{"compound": "Co-Ni-Ag-Al compound Co2NiAgAl4", "space_group": "Pmmm", "system": "-1.5% uniaxial strain parallel to [100]", "method": "PBEsol", "electronic density of states near the Fermi level (within about 0.2 eV) [states/eV per atom]": 0.444, "spin polarization ratio near the Fermi energy [%]": 8.32, "largest on-site spin moment [μ_B]": 0.436, "ΔE vs. the undeformed cell [meV per atom]": 1.142, "uniaxial stress σ (positive in tension) [GPa]": -1.709}
{"compound": "MnP-type iridium monosilicide", "space_group": "Pnma", "method": "PBEsol", "electronic density of states near the Fermi level (within about 0.2 eV) [states/eV per atom]": 0.389}
{"compound": "SnSbF", "space_group": "P-6m2", "system": "at p = 2 GPa", "method": "PBE+D3(BJ)", "electronic density of states near the Fermi level (within about 0.2 eV) [states/eV per atom]": 0.455, "mean Fermi velocity ⟨vF⟩ [10⁵ m/s]": 7.210}
{"compound": "PbSi3C2Ge2", "space_group": "P3m1", "method": "GFN1-xTB (tight binding)", "electronic density of states near the Fermi level (within about 0.2 eV) [states/eV per atom]": 0.089, "shear modulus (VRH average) [GPa]": 39.18, "polycrystalline Young's modulus (Hill) [GPa]": 103.3, "elastic stiffness constant C11 [GPa]": 144.5, "elastic stiffness constant C12 [GPa]": 71.36, "elastic stiffness constant C13 [GPa]": 55.20}
{"compound": "barium aluminum lead oxide BaAl2PbO6", "space_group": "P4/mmm", "system": "at p = 1.5 GPa", "method": "AM05", "electronic density of states near the Fermi level (within about 0.2 eV) [states/eV per atom]": 0.591}
{"compound": "Sc4YN5", "space_group": "R-3m", "method": "LDA", "electronic density of states near the Fermi level (within about 0.2 eV) [states/eV per atom]": 0.035}
{"compound": "titanium ruthenium phosphide TiRuP", "space_group": "P-62m", "system": "at p = 2 GPa", "method": "PW91", "electronic density of states near the Fermi level (within about 0.2 eV) [states/eV per atom]": 0.767}
{"compound": "ReSSe", "space_group": "P63mc", "system": "at the lattice parameters of WSSe", "method": "LDA", "electronic density of states near the Fermi level (within about 0.2 eV) [states/eV per atom]": 0.835}
{"compound": "lanthanum ruthenium manganese oxide La2RuMnO6", "space_group": "Fm-3m", "method": "PBE", "electronic density of states near the Fermi level (within about 0.2 eV) [states/eV per atom]": 0.288, "spin polarization ratio near the Fermi energy [%]": -24.43, "largest on-site spin moment [μ_B]": 2.794}
{"compound": "EuGe2 (europium digermanide)", "space_group": "P6/mmm", "method": "PBE", "remark": "doubtful", "electronic density of states near the Fermi level (within about 0.2 eV) [states/eV per atom]": 0.372, "spin polarization ratio near the Fermi energy [%]": 16.67}
{"compound": "calcium magnesium copper sulfide CaMgCuS3", "space_group": "P-6", "method": "PBE", "electronic density of states near the Fermi level (within about 0.2 eV) [states/eV per atom]": 0.524}
{"compound": "AgCuSe", "space_group": "P4/nmm", "system": "+1.5% uniaxial strain along [110]", "method": "PBE", "remark": "doubtful", "electronic density of states near the Fermi level (within about 0.2 eV) [states/eV per atom]": 0.091}
{"compound": "nickel gallium carbide Ni3GaC", "space_group": "Pm-3m", "method": "PBE", "electronic density of states near the Fermi level (within about 0.2 eV) [states/eV per atom]": 0.476}
{"compound": "MnHgSSe", "space_group": "P3m1", "method": "PBEsol", "remark": "doubtful", "electronic density of states near the Fermi level (within about 0.2 eV) [states/eV per atom]": 0.079, "spin polarization ratio near the Fermi energy [%]": 17.47}
{"compound": "ordered Hf0.5Ti0.5Ge", "space_group": "R-3m", "method": "PBE", "electronic density of states near the Fermi level (within about 0.2 eV) [states/eV per atom]": 0.284, "mean Fermi velocity ⟨vF⟩ [10⁵ m/s]": 3.937, "free-carrier plasma energy averaged over all directions [eV]": 2.347, "intraband plasma frequency ωp (E ∥ ab) [eV]": 2.233, "unscreened plasma frequency along c [eV]": 2.559, "mean ρ0 × λ over crystal directions [10⁻¹⁶ Ω m²]": 37.77}
{"compound": "barium ruthenium tin oxide Ba2RuSnO6", "space_group": "Fm-3m", "system": "at p = 6 GPa", "method": "PBEsol", "electronic density of states near the Fermi level (within about 0.2 eV) [states/eV per atom]": 0.433, "spin polarization ratio near the Fermi energy [%]": -92.41, "largest on-site spin moment [μ_B]": 1.354}
{"compound": "Nb-Mn compound NbMn", "space_group": "Cmmm", "method": "PW91", "electronic density of states near the Fermi level (within about 0.2 eV) [states/eV per atom]": 1.100, "mean Fermi velocity ⟨vF⟩ [10⁵ m/s]": 3.936, "spin polarization ratio near the Fermi energy [%]": 34.70, "largest on-site spin moment [μ_B]": 0.742}
{"compound": "VWO5", "space_group": "I4mm", "system": "at 3 GPa", "method": "PBEsol", "electronic density of states near the Fermi level (within about 0.2 eV) [states/eV per atom]": 0.302}
{"compound": "TiOCl", "system": "sheet", "method": "PBE", "electronic density of states near the Fermi level (within about 0.2 eV) [states/eV per atom]": 0.486}
{"compound": "CuO", "space_group": "P42/mmc", "method": "PW91", "electronic density of states near the Fermi level (within about 0.2 eV) [states/eV per atom]": 0.557, "mean Fermi velocity ⟨vF⟩ [10⁵ m/s]": 2.965}
{"compound": "lead gallium telluride PbGa2Te4", "space_group": "I-4m2", "method": "PBE", "electronic density of states near the Fermi level (within about 0.2 eV) [states/eV per atom]": 0.636}
{"compound": "ZrTaSiGe", "space_group": "Pmmm", "system": "at p = 12 GPa", "method": "PBE", "electronic density of states near the Fermi level (within about 0.2 eV) [states/eV per atom]": 0.427}
{"compound": "Hf2Ti3B2C3", "space_group": "Cm", "system": "-0.5% biaxial strain in the (010) plane", "method": "LDA", "electronic density of states near the Fermi level (within about 0.2 eV) [states/eV per atom]": 0.304}
{"compound": "Re2S3Te", "space_group": "P3m1", "system": "on the lattice of W2S3Te", "method": "LDA", "electronic density of states near the Fermi level (within about 0.2 eV) [states/eV per atom]": 0.811, "largest on-site spin moment [μ_B]": 0.000}
{"compound": "1T-NbTe2", "space_group": "P-3m1", "system": "-1.5% biaxial strain in the (0001) plane", "method": "LDA", "electronic density of states near the Fermi level (within about 0.2 eV) [states/eV per atom]": 0.675, "mean Fermi velocity ⟨vF⟩ [10⁵ m/s]": 4.589}
{"compound": "simple cubic Bi", "space_group": "Pm-3m", "method": "RPBE", "electronic density of states near the Fermi level (within about 0.2 eV) [states/eV per atom]": 0.605}
{"compound": "Pd-Pb compound PdPb2", "space_group": "I4/mcm", "system": "(001) in-plane biaxial strain of +3%", "method": "r2SCAN", "electronic density of states near the Fermi level (within about 0.2 eV) [states/eV per atom]": 0.517, "ΔE vs. the undeformed cell [meV per atom]": 14.53, "mean in-plane stress σ∥ (positive = tensile) [GPa]": 3.139}
{"compound": "Ni-Au compound Ni3Au", "space_group": "Imm2", "system": "(010) in-plane biaxial strain of +1.5%", "method": "PBEsol", "electronic density of states near the Fermi level (within about 0.2 eV) [states/eV per atom]": 1.751, "mean Fermi velocity ⟨vF⟩ [10⁵ m/s]": 1.681, "spin polarization ratio near the Fermi energy [%]": -76.65, "largest on-site spin moment [μ_B]": 0.568, "ΔE vs. the undeformed cell [meV per atom]": 6.127, "mean in-plane stress σ∥ (positive = tensile) [GPa]": 4.851}
{"compound": "ordered AuGa0.5Al1.5", "space_group": "Pmmm", "system": "at p = 9 GPa", "method": "PBEsol", "remark": "doubtful: it relaxed to a cell whose proportions differ from the given one's by over 8%", "electronic density of states near the Fermi level (within about 0.2 eV) [states/eV per atom]": 0.318}
{"compound": "L11 NiCu", "system": "-0.8% uniaxial strain parallel to [1-100]", "method": "WC", "remark": "doubtful", "electronic density of states near the Fermi level (within about 0.2 eV) [states/eV per atom]": 0.808}
{"compound": "hafnium niobium carbide HfNbC2", "space_group": "P4/mmm", "method": "PBEsol", "electronic density of states near the Fermi level (within about 0.2 eV) [states/eV per atom]": 0.297, "mean Fermi velocity ⟨vF⟩ [10⁵ m/s]": 7.111, "shear modulus (VRH average) [GPa]": 208.3, "polycrystalline Young's modulus (Hill) [GPa]": 503.6, "elastic stiffness constant C11 [GPa]": 553.5, "elastic stiffness constant C12 [GPa]": 194.2}
{"compound": "Fe4ZnB4Si", "space_group": "Cmmm", "system": "ferromagnetic configuration", "method": "PW91", "electronic density of states near the Fermi level (within about 0.2 eV) [states/eV per atom]": 0.453, "spin polarization ratio near the Fermi energy [%]": 2.48, "largest on-site spin moment [μ_B]": 1.217}